Within LAK on r2SCAN geometries, an O atom (bonded to 2 Ga and 1 Zn; to 1 In, 2 Ga and 1 Zn without the defect; 3.03 Å from the defect) at an O vacancy holding two H (charge +2; as one H on metal and a hydroxyl; the missing O was bonded to 2 In and 1 Zn; nearest metals In at 2.0 Å, In at 2.3 Å, Zn at 2.7 Å, Ga at 3.4 Å and Ga at 3.6 Å) in amorphous InGaZnO4 (remark: such values missed their lab check; a learned potential made the glass; the structure isn't a minimum in HSE06) is found to have a quadrupole coupling C_Q of ¹⁷O of 4.35 MHz.